Simulation summary

An Al vacancy defect paired with Al-site Ga in α-aluminum oxide (space group #167) (charge -2, spin 1/2, about C1 symmetry, nucleus: O with 3 Al at 1.77 to 1.85 Å, 2.71 Å from the atom with the most spin) was studied in DFT-HSE06, where its isotropic ¹⁷O hyperfine coupling a equals -4.50 MHz, its axial ¹⁷O hyperfine coupling b (A∥ = a + 2b) equals -4.45 MHz, its quadrupole coupling eQVzz/h of ¹⁷O equals 3.93 MHz, its field-gradient asymmetry η equals 0.15, its net spin on the atom (in its Voronoi cell) equals 0.023 electrons and its net s spin on the atom (in its PAW sphere) equals 0.001 electrons.